LaAu5 (F-43m) by vdW-DF3-opt1 -> energy of formation -0.51 eV per atom
SrLaIr (Cmcm) by vdW-DF -> energy of formation -0.52 eV per atom
Cs4InF5 (I4) by PET-MAD-S 1.6 (machine-learned potential) -> energy of formation -2.66 eV per atom
SrMg5P4 (P-3m1) by DFT (PBEsol) -> energy of formation -0.81 eV per atom